Q: What does r²SCAN give for Ba3Ca2Au4Zn2 (P-3m1)?
A: The interband ε2 (0.5 eV) is 56, the interband ε2 (0.75 eV) is 45, the interband ε2 (1 eV) is 37, the interband ε2 (1.25 eV) is 31, the interband ε2 (1.5 eV) is 23 and the interband ε2 (2 eV) is 11.

Q: What does r²SCAN+rVV10 give for C13H13CuN3O3 (P21, monoclinic)?
A: The bulk modulus is 13 GPa.

Q: What does r²SCAN+U give for Sr9Ni7O21 (R-3c)?
A: The mean electron mass is 14.00 electron masses.

Q: What does r²SCAN give for Co4UB (P6/mmm, hexagonal) (remark: metallic, and in good metals electrons carry most of the heat)?
A: The bulk over shear modulus is 2.21, the longitudinal sound speed is 5.08 km/s, the transverse sound speed is 2.70 km/s, the mean sound speed is 3.02 km/s, the Debye temperature is 393 K and the minimum lattice thermal conductivity is 1.1 W/(m K).

Q: What does r²SCAN give for AgPt3Y2Si4 (P-4m2, tetragonal)?
A: The states at the Fermi level is 0.35 per eV per atom.

Task: estimate the r²SCAN result for IrNi4V (Cmcm, orthorhombic).
Answer: net moment 0.14 μB per atom

Task: estimate the r²SCAN shifted to the HSE06 gap result for CuFrO2 (Cmcm, orthorhombic).
Answer: onset of direct absorption at 1 per μm 3.37 eV, calculated onset above band gap 0.42 eV, onset of direct absorption at 10 per μm 4.23 eV, direct absorption at 589 nm 0.00 per μm and efficiency of an ideal solar cell 0.5 μm thick by direct absorption 1.5 %

Task: estimate the r²SCAN with spin–orbit coupling result for InAuBa2O4 (P4/mmm, tetragonal).
Answer: valence spin splitting 0.00 meV, valence spin splitting coefficient α 0.00 eV Å, conduction spin splitting 0.00 meV and conduction spin splitting coefficient α 0.00 eV Å